compound	symmetry	system	functional	remark	result	experimental value
V5RuGe2	P-4m2	-1.6% uniaxial strain along [100]	r2SCAN+SOC	-	electronic DOS in a window of about ±0.2 eV centered on the Fermi energy 0.516 states/eV per atom; strain energy 3.605 meV atom⁻¹; uniaxial stress σ (positive in tension) -5.584 GPa	-
Mg3Nb6O11	P-3m1, trigonal	-2.25% (0001) biaxial strain, out-of-plane dimension fixed	PBEsol	-	strain energy 18.97 meV atom⁻¹; average in-plane stress (tensile positive) -11.59 GPa	-
Rb3FeO4	I4/mmm, tetragonal	-	HSE06	-	V/N 20.3 A^3/atom	-
FeCoPtNi	Pmmm, orthorhombic	+0.5% [010] uniaxial strain	PBEsol	-	distance from iron to the furthest atom in its first coordination sphere 2.583 Å; average lateral strain -0.185 %	-
RaCrS2	P4/nmm	spins ferromagnetic	PBEsol	-	formation energy -1.25 eV atom⁻¹	-
La8P3NS3	R-3m	+2% biaxial strain in the (10-10) plane	MS-PBEl	-	electronic DOS in a window of about ±0.4 eV centered on the Fermi energy 0.596 states/eV per atom	-
Au9Zn2	C2/m, monoclinic	-	r2SCAN+rVV10	-	electronic DOS in a window of about ±0.4 eV centered on the Fermi energy 0.267 states/eV per atom	-
spinel trinickel tetraselenide	-	(001) plane strained biaxially by +1.5%	r2SCAN	-	calculated density 6.587 g/cc; mean NN distance 2.332 Å; shortest Se–neighbor distance in the first coordination shell 2.307 Å; distance from selenium to the furthest atom in its first coordination sphere 2.421 Å; lattice strain Δd/d0 of the (001) planes -1.492 %	unstrained Ni3Se4 (trüstedtite, Fd-3m): density = 6.65 g/cm³
PdCu2Te6	P-31m	+1.5% biaxial strain in the (0001) plane	PBEsol	-	V/N 23.4 A^3/atom	-
3C-silicon carbide	-	+2% (111) biaxial strain, out-of-plane dimension fixed	GW (G0W0@PBE)	-	computed band gap Eg 2.11 eV	unstrained SiC (cubic, F-43m): band gap = 2.39 eV (300 K)
Pb2HgSe2Cl2	C2/m	-	PBEsol	-	electron band mass 0.44 m_e	-
La2ScInO6	P21/c, monoclinic	at a pressure of 3 GPa	HSE06	doubtful	harmonic mean of the directional hole effective masses 1.197 m_e	-